DFT results

r²SCAN predicts that Al2 Ni1 Pt1 (P4/mmm) (under uniaxial strain of +1.6% in the [001] direction, other dimensions fixed) has an avg. NN distance rNN of 2.602 Å, a minimum first-shell distance around Pt of 2.602 Å and a distance from Pt to its farthest first-shell neighbor of 3.258 Å.
r²SCAN predicts that Mg1 O2 Zn1 (Cmmm) (ε_biax = +1.5% in the (001) plane, all other strains zero) has an avg. NN distance rNN of 1.965 Å, a minimum first-shell distance around O of 1.954 Å and a distance from O to its farthest first-shell neighbor of 2.025 Å.
HSE predicts that Al1 As1 La1 P1 (Cc) (cell parameters taken from InAlPAs) has an avg. NN distance rNN of 2.465 Å and an average La-site bond length (4 nearest neighbors) of 2.933 Å.
r²SCAN predicts that Hf3 Pd2 Ti1 (P4mm) (ε_biax = -2.4% in the (001) plane, all other strains zero) has an avg. NN distance rNN of 2.788 Å, a minimum first-shell distance around Hf of 2.821 Å and a distance from Hf to its farthest first-shell neighbor of 3.507 Å.
r²SCAN gives Ag2 Cd1 Ge1 S2 Se2 (Fmm2) (cell parameters taken from Ag₂CdSiS₂Se₂) an avg. NN distance rNN of 2.371 Å and an average Ge-site bond length (4 nearest neighbors) of 2.296 Å.
HSE gives Ba2ZnO3 (Immm) (on the lattice of Sr2ZnO3) an avg. NN distance rNN of 2.169 Å and an average Ba-site bond length (7 nearest neighbors) of 2.624 Å.
GGA-PBEsol predicts that Ba1 Ni2 Si2 Sr1 (P4mm) (cell parameters taken from BaCaNi₂Si₂) has an avg. NN distance rNN of 2.576 Å and an average Sr-site bond length (9 nearest neighbors) of 3.195 Å.
r²SCAN predicts that Mg2 N2 Zn1 (I4/mmm) (ε_biax = -3.6% in the (100) plane, all other strains zero) has an avg. NN distance rNN of 1.900 Å, a minimum first-shell distance around N of 1.790 Å and a distance from N to its farthest first-shell neighbor of 1.790 Å.